{"formula": "PbO2", "sg": "C2/m, monoclinic", "xc": "r2SCAN-L", "density of states within about 0.2 eV of the Fermi level [states/eV per atom]": 0.139}
{"formula": "LaZr2Ir2", "sg": "I4/mmm", "xc": "MS2", "density of states within about 0.2 eV of the Fermi level [states/eV per atom]": 0.733}
{"formula": "RuCu4Al5", "sg": "P4/m, tetragonal", "xc": "HSE06", "density of states within about 0.2 eV of the Fermi level [states/eV per atom]": 0.191}
{"formula": "In6LuScO2", "sg": "Fm-3m, cubic", "xc": "rMS-RPBEl", "density of states within about 0.2 eV of the Fermi level [states/eV per atom]": 0.764}
{"formula": "YFe2GeSi", "sg": "I4mm, tetragonal", "case": "ε_biax = +0.75% in the (001) plane", "xc": "PBEsol", "density of states within about 0.2 eV of the Fermi level [states/eV per atom]": 0.947, "largest spin moment on one atom [μB]": 0.000, "energy relative to the unstrained cell [meV/atom]": 0.883, "mean in-plane stress, positive in tension [GPa]": 1.471}
{"formula": "CaRu2Sb2", "sg": "I4/mmm", "xc": "HSE06", "density of states within about 0.2 eV of the Fermi level [states/eV per atom]": 0.251, "shear modulus (Hill average) [GPa]": 48.60, "Young's modulus (Hill average) [GPa]": 126.5, "elastic constant C11 [GPa]": 189.0, "elastic constant C12 [GPa]": 75.99, "elastic constant C13 [GPa]": 66.55}
{"formula": "CaBi", "sg": "P63/mmc, hexagonal", "case": "ε_biax = -1.6% in the (0001) plane", "xc": "MN12-SX", "density of states within about 0.2 eV of the Fermi level [states/eV per atom]": 0.301, "mean Fermi velocity [10⁵ m/s]": 8.539}
{"formula": "MnIr2Al3", "sg": "P4/mmm, tetragonal", "xc": "SOGGA", "density of states within about 0.2 eV of the Fermi level [states/eV per atom]": 0.443, "spin polarisation near the Fermi level [%]": -72.99, "largest spin moment on one atom [μB]": 1.618}
{"formula": "In2Te", "sg": "R-3m", "case": "at 8 GPa", "xc": "vdW-DF-cx", "density of states within about 0.2 eV of the Fermi level [states/eV per atom]": 0.331}
{"formula": "PdIrGeSi", "sg": "Cmmm, orthorhombic", "xc": "r2SCAN+SOC", "density of states within about 0.2 eV of the Fermi level [states/eV per atom]": 0.341}
{"formula": "Mo3Ru", "sg": "Immm, orthorhombic", "xc": "HSE06", "density of states within about 0.2 eV of the Fermi level [states/eV per atom]": 0.670, "mean Fermi velocity [10⁵ m/s]": 5.359}
{"formula": "SrAuZn2Sn", "sg": "I4mm", "xc": "vdW-DF-C09", "density of states within about 0.2 eV of the Fermi level [states/eV per atom]": 0.379}
{"formula": "WP4", "sg": "C2/m, monoclinic", "xc": "vdW-DF3-opt1", "density of states within about 0.2 eV of the Fermi level [states/eV per atom]": 0.333}
{"formula": "Mg3Sc4Ir", "sg": "P4/mmm, tetragonal", "xc": "HSE06", "remark": "doubtful: the average over energy may be far from the value at the Fermi level itself, and can even change the other way", "density of states within about 0.2 eV of the Fermi level [states/eV per atom]": 0.362}
{"formula": "TiTaNbRu3", "sg": "P3m1, trigonal", "xc": "optB86b-vdW", "density of states within about 0.2 eV of the Fermi level [states/eV per atom]": 1.246}
{"formula": "Cu3PSe4", "sg": "P-43m, cubic", "case": "ε_biax = -1% in the (001) plane", "xc": "r²SCAN", "density of states within about 0.2 eV of the Fermi level [states/eV per atom]": 0.313, "energy relative to the unstrained cell [meV/atom]": 0.947, "mean in-plane stress, positive in tension [GPa]": -0.771}